First-principles data

[DD-PBE0 on HSE06 geometries] monoclinic zirconium oxide [P21/c, #14], osmium atom occupying a zirconium lattice site (Os_{Zr}), charge +1, spin 3/2, about C1 symmetry: net spin on all the O atoms = 0.85 electrons, net spin on all the Os atoms = 2.09 electrons, net spin on all the Zr atoms = 0.06 electrons